Calculated properties

Within RPBE, a slab model of the (111) surface of intermetallic CaSr₃ (~14 Å thick) is found to have a work function of 2.62 eV. A sheet of AlGaSeS was studied in HSE06@PBE, where its calculated band gap equals 2.88 eV. Mg₃Cs₃Br₅Cl₄ in P1̄ was studied in SevenNet-0 (machine-learned potential), where its volume equals 31.5 Å³ per atom. Within LDA, Ni_Co in CaF2-type cobalt disilicide (1/8 substitution) is found to have a lattice constant a of 5.291 Å, a mean distance from the doped site to its 8 nearest neighbours of 2.316 Å and a change in volume per atom of 0.243 %. Within rev-vdW-DF2, vanadium replacing manganese in manganese phosphorus trisulfide (MnPS₃) in C2/m (1/6 substitution) is found to have a net spin moment of the cell of 2 μB and a largest spin moment on one atom of 4.157 μB. ZrTiSi2 in Pmn21 was studied in PET-OMAD-S (machine-learned potential) (remark: without LO-TO splitting), where its highest zone-center phonon equals 427 cm⁻¹. SnMg₄SiO₈ in F4̄3m was studied in vdW-DF-cx, where its calculated band gap equals 2.88 eV. ZrTiS4 in P21/m was studied in PBE (remark: doubtful: it includes the strain energy of another functional's geometry), where its formation energy equals -1.34 eV per atom.